Simulation summary

According to TM, the (100) facet of tetragonal SrZn2P2 [#139] (d_slab = 11.7 Å) (remark: doubtful: it includes the strain energy of another functional's geometry) has a surface formation energy of 1.1 J/m^2.
According to PET-OMAD-S (machine-learned potential), the (11-20) facet of rhombohedral Zr2TiVN4 [#160] (d_slab = 4.6 Å) has a surface formation energy of 2.7 J/m^2.
At the DFT (r2SCAN) level, the (10-10) facet of rhombohedral RhPt3 [#166] (d_slab = 7.9 Å) shows a surface formation energy of 2.0 J/m^2.
At the MACE-MPA-0+D3(BJ) (machine-learned potential) level, the (110) surface of BaZrF6 [Cmme] (12.6 Å film) shows a surface formation energy of 0.5 J/m^2.
At the PET-OMAD-S (machine-learned potential) level, the (101) facet of tetragonal MoIr3Al2 [#123] (d_slab = 13.8 Å) shows a surface formation energy of 2.8 J/m^2.
At the DFT (PBEsol) level, the (100) facet of tetragonal Sr2TaO4 [#139] (d_slab = 10.0 Å) shows a surface formation energy of 1.0 J/m^2.
According to DFT (r2SCAN), the (100) facet of CrB-type manganese monoboride (d_slab = 5.8 Å) has a surface formation energy of 3.3 J/m^2.
At the DFT (PBEsol) level, the (11-20) facet of rhombohedral Sc2SbS [#160] (d_slab = 7.4 Å) shows a surface formation energy of 1.1 J/m^2.
At the HSE12 level, the (110) facet of cubic NbNiCuAl [#216] (d_slab = 6.3 Å) (remark: doubtful: it includes the strain energy of another functional's geometry) shows a surface formation energy of 2.0 J/m^2.
At the hybrid DFT (HSE06) level, the (11-20) facet of hexagonal La2NiCuGe2 [#187] (d_slab = 4.2 Å) (remark: doubtful: it includes the strain energy of another functional's geometry) shows a surface formation energy of 1.2 J/m^2.
According to hybrid DFT (HSE06), the (100) surface of YZrBi [I4/mmm] (4.3 Å film) (remark: doubtful: it includes the strain energy of another functional's geometry) has a surface formation energy of 1.3 J/m^2.
According to DFT (r2SCAN), the (001) surface of UB2C [Pmma] (8.1 Å film) has a surface formation energy of 3.2 J/m^2.
According to DFT-LDA, the (10-10) surface of Mg4NiAu2 [R-3m] (5.2 Å film) (remark: doubtful: it includes the strain energy of another functional's geometry) has a surface formation energy of 1.2 J/m^2.
According to hybrid DFT (HSE06), the (110) facet of tetragonal Ru2Co2CuAl5 [#123] (d_slab = 6.3 Å) (remark: doubtful: it includes the strain energy of another functional's geometry) has a surface formation energy of 2.2 J/m^2.
According to MACE-MPA-0 (machine-learned potential), the (11-20) facet of trigonal BeZnTe2 [#156] (d_slab = 8.2 Å) has a surface formation energy of 0.2 J/m^2.
According to PET-MAD-S 1.6 (machine-learned potential), the (100) surface of LaPt2B2C [I4/mmm] (7.7 Å film) has a surface formation energy of 1.8 J/m^2.
According to vdW-DF2, the (100) facet of orthorhombic ZrIrSi [#62] (d_slab = 9.8 Å) (remark: doubtful: it includes the strain energy of another functional's geometry) has a surface formation energy of 2.3 J/m^2.
According to DFT-LDA, the (11-20) facet of rhombohedral CoCu5Sn6 [#148] (d_slab = 3.5 Å) (remark: doubtful: it includes the strain energy of another functional's geometry) has a surface formation energy of 1.0 J/m^2.
At the DFT (r2SCAN) level, the (100) surface of Mg2ZnN2 [I4/mmm] (9.4 Å film) shows a surface formation energy of 1.7 J/m^2.
At the PET-OMat-S (machine-learned potential) level, the (001) surface of YbNiGa [Pnma] (3.7 Å film) shows a surface formation energy of 1.2 J/m^2.
At the DFT (r2SCAN) level, the (010) surface of HfZr3Nb [P-1] (7.0 Å film) shows a surface formation energy of 1.7 J/m^2.
According to r²SCAN+rVV10, the (11-20) facet of rhombohedral Li4SrBi2 [#166] (d_slab = 9.5 Å) has a surface formation energy of 0.7 J/m^2.
At the mBEEF level, the (11-20) surface of TaNb3C2N2 [P-6m2] (6.0 Å film) (remark: doubtful: it includes the strain energy of another functional's geometry) shows a surface formation energy of 2.8 J/m^2.
At the DFT-LDA level, the (110) facet of cubic Nb2CrMn [#225] (d_slab = 4.3 Å) (remark: doubtful: it includes the strain energy of another functional's geometry) shows a surface formation energy of 3.0 J/m^2.